When hexagonal Ca2Ga3Ir (P6_3/mmc) is calculated with DFT-r2SCAN, the compression modulus is 84 GPa.
We ran r2SCAN+rVV10 on ThSe3 (P21/m) and found that its compression modulus is 32 GPa.
We ran r2SCAN+U on rhombohedral Mg3Ni5O8 (R-3m) and found that its compression modulus is 191 GPa.
When orthorhombic Ge2Ni3 (Cmcm) is calculated with DFT-r2SCAN, the compression modulus is 166 GPa.
When CaIn(BO3)2 (R-3) is calculated with DFT-r2SCAN, the compression modulus is 112 GPa.
We ran DFT-r2SCAN on orthorhombic N4TaY3 (Cmmm) and found that its compression modulus is 209 GPa.
When BaPdO2 (Cmcm) is calculated with DFT-r2SCAN, the compression modulus is 78 GPa.
When ErNi9In2 (P4/mbm) is calculated with DFT-r2SCAN, the compression modulus is 159 GPa.
We ran DFT-r2SCAN on AlTi4N2S (P-6m2) and found that its compression modulus is 173 GPa.
When monoclinic InMoO6Sr2 (P2_1/c) is calculated with r2SCAN+U, the compression modulus is 156 GPa.
When monoclinic RhRu5Ta4 (C2/m) is calculated with DFT-r2SCAN, the compression modulus is 276 GPa.
We ran DFT-r2SCAN on monoclinic germania (C2/c) and found that its compression modulus is 25 GPa. Experiment gives GeO2 (rutile, P42/mnm) a bulk modulus of 265 GPa.
When monoclinic AuCa8Zn2 (C2/m) is calculated with DFT-r2SCAN, the compression modulus is 26 GPa.
We ran DFT-r2SCAN on orthorhombic AsCo2LaN (Cmcm) and found that its compression modulus is 139 GPa.
We ran DFT-r2SCAN on tetragonal Ca2Pd3Sc (P4/mmm) and found that its compression modulus is 72 GPa.
When Ca2Pd4AgSb3 (P-4m2) is calculated with DFT-r2SCAN, the compression modulus is 89 GPa.